PBEsol ΔSCF on r²SCAN geometries predicts that a H–H defect pair (H_i–H_i) in h-boron nitride (P6_3/mmc, No. 194) (at the measured lattice, charge 0, atom: B with 3 N at 1.45 Å, 2.3 Å from the defect) (remark: such values missed their lab check, which had only other elements) has a B 1s XPS chemical shift relative to the defect-free host of 0.03 eV.